DFT results

1. transition state for diffusion of H into the ferromagnetic Ni(111) surface, 2.1 H atoms/nm², between its most stable site up to 2.15 Å deep and that 2.15 to 4.3 Å deep: rev-vdW-DF2 largest displacement of a host atom 0.11 Å, strain energy of the host lattice 0.23 eV
2. subsurface interstitial N under the Rh(110) surface, 1.6 N atoms/nm², most stable site up to 2.15 Å deep: rev-vdW-DF2 largest displacement of a host atom 0.89 Å, strain energy of the host lattice 1.32 eV
3. atomic N adsorbate on the W(110) slab, 1.8 N atoms/nm², most stable site: rev-vdW-DF2 largest displacement of a host atom 0.08 Å, strain energy of the host lattice 0.12 eV
4. Co/Si-terminated CoSi(100) with O at the transition state for inward diffusion, 1.3 O atoms/nm², between its most stable site up to 2.15 Å deep and that 2.15 to 4.3 Å deep: rev-vdW-DF2 largest displacement of a host atom 0.66 Å, strain energy of the host lattice 1.91 eV
5. H/Al₃Ta(110) (Al-terminated surface), the most weakly bound atom of an adsorbed layer of 10.0 H atoms/nm² (7 per cell), with the others left on the surface, most stable site: rev-vdW-DF2 largest displacement of a host atom (in the cell, from all its H atoms together) 0.19 Å, strain energy of the host lattice (in the cell, from all its H atoms together) 0.36 eV
6. subsurface chlorine occupying an interstitial position in Al-terminated theta-CuAl₂(001), 1.4 Cl atoms/nm², most stable site 2.15 to 4.3 Å deep: rev-vdW-DF2 (remark: metastable, as a structure with a displaced host atom lies lower) largest displacement of a host atom 0.87 Å, strain energy of the host lattice 1.73 eV
7. H incorporated interstitially just under the mixed Al–Ir termination of IrAl(110), 2.0 H atoms/nm², most stable site 2.15 to 4.3 Å deep: rev-vdW-DF2 largest displacement of a host atom 0.19 Å, strain energy of the host lattice 0.41 eV
8. transition state for diffusion of N into the Si-terminated C54-TiSi2(111) surface, axes a < b < c, 1.5 N atoms/nm², between its most stable site up to 2.15 Å deep and that 2.15 to 4.3 Å deep: rev-vdW-DF2 (remark: the clean surface is partly reconstructed) largest displacement of a host atom 0.43 Å, strain energy of the host lattice 1.13 eV
9. subsurface interstitial H under the Ir(111) surface, the most weakly bound atom of an adsorbed layer of 10.3 H atoms/nm² (6 per cell), with the others left on the surface, most stable site up to 2.15 Å deep: rev-vdW-DF2 (remark: metastable, as a structure with another adatom moved lies lower) largest displacement of a host atom (in the cell, from all its H atoms together) 0.45 Å, strain energy of the host lattice (in the cell, from all its H atoms together) 0.91 eV
10. atomic O adsorbate on the Cu(100) slab, 1.7 O atoms/nm², most stable site: rev-vdW-DF2 largest displacement of a host atom 0.10 Å, strain energy of the host lattice 0.10 eV
11. interstitial H atom beneath the Ru(0001) surface, the most weakly bound atom of an adsorbed layer of 10.5 H atoms/nm² (6 per cell), with the others left on the surface, most stable site up to 2.15 Å deep: rev-vdW-DF2 largest displacement of a host atom (in the cell, from all its H atoms together) 0.12 Å, strain energy of the host lattice (in the cell, from all its H atoms together) 0.31 eV
12. O incorporated interstitially just under the mixed Al–Rh termination of RhAl(110), the most weakly bound atom of an adsorbed layer of 10.6 O atoms/nm² (8 per cell), with the others left on the surface, most stable site up to 2.15 Å deep: rev-vdW-DF2 (remark: the layer reconstructs the surface, and other reconstructions may be lower; a whole plane shifted sideways, so it may depend on the slab's size; metastable, as a structure with another adatom moved lies lower) largest displacement of a host atom (in the cell, from all its O atoms together) 1.59 Å, strain energy of the host lattice (in the cell, from all its O atoms together) 8.01 eV
13. H/CoSi₂(111) (Si-terminated surface), the most weakly bound atom of an adsorbed layer of 10.1 H atoms/nm² (5 per cell), with the others left on the surface, most stable site: rev-vdW-DF2 largest displacement of a host atom (in the cell, from all its H atoms together) 0.13 Å, strain energy of the host lattice (in the cell, from all its H atoms together) 0.40 eV
14. subsurface interstitial O under the Al/Sc-terminated Al3Sc(111) surface, the most weakly bound atom of an adsorbed layer of 4.6 O atoms/nm² (4 per cell), with the others left on the surface, most stable site up to 2.15 Å deep: rev-vdW-DF2 largest displacement of a host atom (in the cell, from all its O atoms together) 0.32 Å, strain energy of the host lattice (in the cell, from all its O atoms together) 0.70 eV
15. atomic N on the ferromagnetic Co(0001) surface, 2.1 N atoms/nm², most stable site: rev-vdW-DF2 largest displacement of a host atom 0.08 Å, strain energy of the host lattice 0.12 eV
16. transition state for diffusion of O into the Ru/Si-terminated CsCl-type RuSi(110) surface, the most weakly bound atom of an adsorbed layer of 5.5 O atoms/nm² (4 per cell), with the others left on the surface, between its most stable site on the surface and that 2.15 to 4.3 Å deep: rev-vdW-DF2 (remark: the layer reconstructs the surface, and other reconstructions may be lower) largest displacement of a host atom (in the cell, from all its O atoms together) 0.90 Å, strain energy of the host lattice (in the cell, from all its O atoms together) 3.72 eV